At the r²SCAN+rVV10 level, an unsupported (101) nanosheet comprising 5 cationic layers of orthorhombic Pbcn-Hf$_{0.5}$Zr$_{0.5}$O$_{2}$ (clean slab, Hf and Zr on alternating planes, indexed to a 4.9 × 5.7 × 5.2 Å bulk cell) (remark: this method missed its lab check; it may have no barrier to the lower form; only metastable) shows a change from the bulk in the spacing between cation layers 1 and 2 (counted from the face with the higher vacuum level) of -29.4 %, a change from the bulk in the spacing between cation layers 2 and 3 (counted from the face with the higher vacuum level) of 13.2 %, a change from the bulk in the spacing between cation layers 3 and 4 (counted from the face with the higher vacuum level) of 3.2 % and a change from the bulk in the spacing between cation layers 4 and 5 (counted from the face with the higher vacuum level) of -13.4 %.